formula	space group	system	method	share of the lattice thermal conductivity that is tunnelling between modes at 300 K by the Boltzmann equation in a learned potential [%]	share of the heat-carrying phonons' scattering that is by four-phonon collisions at 300 K by the Boltzmann equation in a learned potential [%]	free path beyond which half of the heat is carried at 300 K by the Boltzmann equation in a learned potential [nm]
monoclinic Bi2Cl2MgS3	No. 12	temperature: 300	Boltzmann equation in PET-MAD, on a structure that the potential relaxed and DFT didn't	18	16	7.5
rhombohedral CeLiOP	No. 166	temperature: 300	Boltzmann equation in PET-OMat, on a structure that the potential relaxed and DFT didn't	3	5	44.0
tetragonal AgORb	No. 139	temperature: 300	Boltzmann equation in PET-MAD, on a structure that the potential relaxed and DFT didn't	9	10	16.8
orthorhombic AcLuO3	No. 62	temperature: 300	Boltzmann equation in PET-OMat, on a structure that the potential relaxed and DFT didn't	12	9	32.8
monoclinic MgP4 (magnesium tetraphosphide)	No. 14	temperature: 300	Boltzmann equation in PET-MAD, on a structure that the potential relaxed and DFT didn't	2	6	40.0
cubic AsCoHf	No. 216	temperature: 300	Boltzmann equation in PET-OMat, on a structure that the potential relaxed and DFT didn't	0.0	5	68.5
RbNa2AuO2	Pnnm	temperature: 300	Boltzmann equation in PET-MAD, on a structure that the potential relaxed and DFT didn't	8	12	10.9
trigonal ClN2SmTh	No. 156	temperature: 300	Boltzmann equation in PET-OMat, on a structure that the potential relaxed and DFT didn't	1	11	27.5
Na3Bi5In4O18	P3	temperature: 300	Boltzmann equation in PET-MAD, on a structure that the potential relaxed and DFT didn't	54	21	7.0
rhombohedral N2NaRe	No. 160	temperature: 300	Boltzmann equation in PET-MAD, on a structure that the potential relaxed and DFT didn't	0.0	10	104.9
YTaO4	P2/c	temperature: 300	Boltzmann equation in PET-MAD, on a structure that the potential relaxed and DFT didn't	5	3	23.8
tetragonal La5Te8Tl	No. 82	temperature: 300	Boltzmann equation in PET-MAD, on a structure that the potential relaxed and DFT didn't	18	10	12.4
orthorhombic BaSiTe3	No. 62	temperature: 300	Boltzmann equation in PET-MAD, on a structure that the potential relaxed and DFT didn't	23	21	5.4
tetragonal Ag2I6P2Zn5	No. 121	temperature: 300	Boltzmann equation in PET-MAD, on a structure that the potential relaxed and DFT didn't	25	18	33.9
tetragonal ThNCl (thorium nitride chloride)	No. 129	temperature: 300	Boltzmann equation in PET-MAD, on a structure that the potential relaxed and DFT didn't	1	9	20.7
orthorhombic Li2UO4 (lithium uranate)	No. 55	temperature: 300	Boltzmann equation in PET-OMat, on a structure that the potential relaxed and DFT didn't	4	4	35.4
BiTaO4	Pnna	temperature: 300	Boltzmann equation in PET-MAD, on a structure that the potential relaxed and DFT didn't	15	6	8.6
ThSn2O6	P-31m	temperature: 300	Boltzmann equation in PET-MAD, on a structure that the potential relaxed and DFT didn't	3	4	32.4
monoclinic Cu3Li2N2Na	No. 5	temperature: 300	Boltzmann equation in PET-MAD, on a structure that the potential relaxed and DFT didn't	6	8	15.6
half-Heusler RuSbTa	-	temperature: 300	Boltzmann equation in PET-OMat, on a structure that the potential relaxed and DFT didn't	0.0	3	45.1
PbSb2O6-type SrSb2O6	P-31m	temperature: 300	Boltzmann equation in PET-MAD, on a structure that the potential relaxed and DFT didn't	2	5	37.9
monoclinic LaSBr (lanthanum sulfide bromide)	No. 14	temperature: 300	Boltzmann equation in PET-MAD, on a structure that the potential relaxed and DFT didn't	10	8	6.4
orthorhombic O3PbPt	No. 63	temperature: 300	Boltzmann equation in PET-MAD, on a structure that the potential relaxed and DFT didn't	1	7	35.5
K2Pb2O3	I213	temperature: 300	Boltzmann equation in PET-MAD, on a structure that the potential relaxed and DFT didn't	27	16	15.6